Simulation summary

According to DFT-r2SCAN, MnBe2 (space group P63/mmc) has a formation energy of -0.24 eV per atom. According to r²SCAN+rVV10, Ca3AlSb3 (space group Pnma) has a formation energy of -1.02 eV per atom. According to DFT-r2SCAN, NaS$_2$Ti (space group P6$_3$/mmc) has a formation energy of -1.58 eV per atom. According to r²SCAN+rVV10, AgRb$_2$Se$_4$V (space group Fddd) has a formation energy of -1.01 eV per atom. At the DFT-r2SCAN level, AgCd2InSb4 (space group Pc) shows a formation energy of -0.06 eV per atom. According to DFT-r2SCAN, TaNiGa (space group Pnma) has a formation energy of -0.35 eV per atom. At the DFT-r2SCAN level, CaKO$_6$Ta$_2$ (space group Pmn2$_1$) shows a formation energy of -3.02 eV per atom. At the DFT-r2SCAN level, AuCl (space group I41/amd) shows a formation energy of -0.32 eV per atom. Experimentally, AuCl (I41/amd) has a formation enthalpy of -34.7 kJ/mol, or -0.18 eV/atom (298.15 K). According to HSE06+D3, Bi2MgTe4 (space group R-3m) has a formation energy of -0.47 eV per atom. According to DFT-r2SCAN, Li$_2$O$_2$ (space group P$\bar{6}$2m) has a formation energy of -1.51 eV per atom. Experiment gives Li2O2 (P63/mmc) a formation enthalpy of -634.3 kJ/mol (298.15 K). According to DFT-r2SCAN, Ag$_4$P$_{12}$Pb (space group P2$_1$/c) has a formation energy of -0.04 eV per atom. According to optB86b-vdW, BrHfS (space group R3m) has a formation energy of -1.38 eV per atom. At the DFT-r2SCAN level, Al$_{10}$BeO$_{16}$ (space group R3m) shows a formation energy of -3.25 eV per atom. According to DFT (LDA), LaN$_2$Ti (space group P4/nmm) has a formation energy of -1.78 eV per atom. According to DFT-r2SCAN, AlLiO$_2$ (space group I$\bar{4}$2d) has a formation energy of -2.94 eV per atom. Experimentally, AlLiO2 (phase not stated) has a formation enthalpy of -1188.7 kJ/mol (298 K). According to DFT-PBEsol, Cd$_2$LaP$_3$Zn (space group Cmcm) has a formation energy of -0.57 eV per atom. According to r²SCAN+rVV10, Hf$_4$S$_8$Zn (space group F$\bar{4}$3m) has a formation energy of -1.67 eV per atom. According to DFT-r2SCAN, BaGaN (space group P4/nmm) has a formation energy of -0.59 eV per atom. According to r²SCAN+rVV10, Ga$_2$Ir (space group Fm$\bar{3}$m) has a formation energy of -0.41 eV per atom. According to DFT-r2SCAN, LuPd$_6$Zr (space group Fm$\bar{3}$m) has a formation energy of -0.90 eV per atom. At the DFT-HSE06 level, ordered Cd$_{0.25}$Zn$_{0.75}$Se$_{0.5}$S$_{0.5}$ (space group P$\bar{4}$m2) shows a formation energy of -0.87 eV per atom. At the DFT-r2SCAN level, Al$_2$Co$_4$MnSc (space group R$\bar{3}$m) shows a formation energy of -0.37 eV per atom. At the r²SCAN+rVV10 level, Be$_2$GaLiSe$_4$ (space group Pc) shows a formation energy of -0.96 eV per atom. According to r²SCAN+rVV10, H$_6$RuSr$_2$ (space group Fm$\bar{3}$m) has a formation energy of -0.71 eV per atom.